Calculated properties

harmonic transition-state theory on rev-vdW-DF2 predicts that dissociation of adsorbed HF into F* and H* on Ru(0001) at a F precoverage of 9.8 nm⁻² (cell cross-section 1.02 nm^2) (remark: this method missed its lab check on clean surfaces' barriers; an adsorbed state may be short-lived; the barrier may be too high, as the path starts above the reactants' lowest state; the layer rearranges into a higher form than its reference, and a lower one may exist) has a log10 k<sub>fwd</sub> (s⁻¹) at 200 °C of -2.7, a log10 k<sub>fwd</sub> (s⁻¹) at 300 °C of 0.2 and a log10 k<sub>fwd</sub> (s⁻¹) at 400 °C of 2.2.
r2SCAN+rVV10 gives Ag_3 on clean InP(110) (without surface reaction) (remark: this method missed its lab check) an energy of the heaped or upright form less the flat-lying form of 1.41 eV.
r2SCAN+rVV10//PBE0-D3(BJ) predicts that the gas-phase reaction SiF2(CH3)2 → SiF(CH2)(CH3) + HF (remark: not checked against measurements) has a reaction enthalpy at 298 K of 402.9 kJ/mol.
HISS gives Os on Al's site in alpha-Al2O3 [R-3c] (net spin 1 μB at charge 0 and 0 μB at charge -1) (remark: this method missed its lab check) a charge-state transition level (0/-1) referenced to the VBM of 5.62 eV and a charge-state transition level (0/-1) under the CBM of 3.82 eV.